Computed values

ordered FeBr<sub>1.5</sub>Cl<sub>1.5</sub> in R32 / r2SCAN+U+rVV10 / volumetric mass density: 4.06 g/cm3
Ti<sub>3</sub>Fe<sub>4</sub>Ge in I4<sub>1</sub>/amd / DFT-PBE / volumetric mass density: 7.28 g/cm3 / decomposition energy (negative if stable): 11 meV atom⁻¹ / cohesive energy per atom: 5.34 eV per atom / total density of states (TDOS) at E<sub>F</sub>: 0.04 per eV per atom
Li6AsSeI in P63mc / DFT (r2SCAN) / V/N: 20 Å³ per atom
FeOBr in Pmmn / DFT (r2SCAN) / volumetric mass density: 4.54 g/cm3 / decomposition energy (negative if stable): 12 meV atom⁻¹ / cohesive energy per atom: 4.18 eV per atom
LiBe<sub>6</sub> in P-6m2 / DFT (r2SCAN) / volumetric mass density: 1.65 g/cm3 / cohesive energy per atom: 3.41 eV per atom / total density of states (TDOS) at E<sub>F</sub>: 0.169 per eV per atom
Ruddlesden-Popper Cs<sub>2</sub>CdCl<sub>4</sub> / DFT (r2SCAN) / volumetric mass density: 3.63 g/cm3 / decomposition energy (negative if stable): -11 meV atom⁻¹ / cohesive energy per atom: 3.04 eV per atom
SnC<sub>2</sub>O<sub>4</sub> in C2/c / DFT-PBE / computed minimum direct band gap: 2.69 eV
CrCl<sub>2</sub> in R-3 / r2SCAN+U / volumetric mass density: 2.83 g/cm3 / decomposition energy (negative if stable): 85 meV atom⁻¹ [observed: CrCl2 (Pnnm): density 2.878 g/cm³ (298 K)]
Mg(IO<sub>3</sub>)<sub>2</sub> in P2<sub>1</sub> / DFT (r2SCAN) / V/N: 15 Å³ per atom
ScCrO<sub>2</sub>(OH)<sub>2</sub> in Fdd2 / DFT (r2SCAN) / maximum atomic magnetic moment μ<sub>max</sub>: 2.42 μB / net magnetization: 0.00 T / energy of the lowest non-ferromagnetic order relative to the ferromagnetic state: -6 meV per magnetic atom
Ca3Fe2O5 in Imm2 / r2SCAN+U / computed band-gap energy: 1.9 eV
BOI in P63/m / DFT-PBE / net spin moment: 0.0 Bohr magnetons per atom
CsNiCl<sub>3</sub> in P6<sub>3</sub>/mmc / r2SCAN+U+rVV10 / net spin moment: 0.0 Bohr magnetons per atom
TlCuAu<sub>4</sub>S<sub>3</sub> in Ibam / r2SCAN+rVV10 / volumetric mass density: 10.15 g/cm3 / cohesive energy per atom: 3.59 eV per atom
KOH·2H<sub>2</sub>O in Pmc2<sub>1</sub> / r2SCAN+rVV10 / computed band-gap energy: 5.3 eV
Lu2Pd4ZnIn in P4/mmm / DFT-PBE / bulk modulus K: 110 GPa
Ba2AuO2I in R-3m / hybrid DFT (HSE06) / net spin moment: 0.0 Bohr magnetons per atom
Li<sub>7</sub>Si<sub>2</sub>O<sub>6</sub>(AsO<sub>4</sub>) in Pmn2<sub>1</sub> / DFT (r2SCAN) / E<sub>f</sub>: -2.5 eV per atom
SbB<sub>3</sub>O<sub>6</sub> in C2 / r2SCAN+D4 / V/N: 11 Å³ per atom
CsBiW2O8 in P-3 / DFT (r2SCAN) / V/N: 22 Å³ per atom
Ac<sub>2</sub>MnPdO<sub>6</sub> in Fm-3m / r2SCAN+U / computed minimum direct band gap: 0.77 eV
Rb<sub>2</sub>CaNiF<sub>6</sub> in P4/mmm / r2SCAN+U / maximum atomic magnetic moment μ<sub>max</sub>: 1.73 μB / net magnetization: 0.00 T / energy of the lowest non-ferromagnetic order relative to the ferromagnetic state: -32 meV per magnetic atom
Ta<sub>3</sub>MoNi<sub>2</sub> in Fmm2 / DFT (r2SCAN) / V/N: 15 Å³ per atom
CuGaCl<sub>4</sub> in P-42c / DFT (r2SCAN) / E<sub>f</sub>: -1.1 eV per atom
Cs<sub>2</sub>PtO<sub>2</sub> in Cmcm / DFT-PBE / net spin moment: 0.0 Bohr magnetons per atom
U<sub>2</sub>Rh<sub>3</sub>Si<sub>5</sub> in Ibam / DFT (r2SCAN) / volumetric mass density: 9.27 g/cm3 / decomposition energy (negative if stable): -19 meV atom⁻¹ / cohesive energy per atom: 5.90 eV per atom / total density of states (TDOS) at E<sub>F</sub>: 0.62 per eV per atom
Cs<sub>2</sub>K<sub>2</sub>BeP<sub>2</sub> in R-3m / r2SCAN+rVV10 / computed band-gap energy: 1.3 eV
Cs2NaLaAs2 in Ibam / DFT (r2SCAN) / net spin moment: 0.0 Bohr magnetons per atom
PaOF3 in R3m / hybrid DFT (HSE06) / computed band-gap energy: 5.3 eV
AgHgVO<sub>4</sub> in Fdd2 / r2SCAN+U / volumetric mass density: 6.90 g/cm3 / decomposition energy (negative if stable): 5 meV atom⁻¹
La<sub>2</sub>TeCl<sub>2</sub> in R-3m / r2SCAN+rVV10 / volumetric mass density: 5.06 g/cm3 / cohesive energy per atom: 4.91 eV per atom / total density of states (TDOS) at E<sub>F</sub>: 0.389 per eV per atom
SrCaFeOsO6 in P21 / DFT (r2SCAN) (remark: the magnetic order is undecided) / net spin moment: 0.0 Bohr magnetons per atom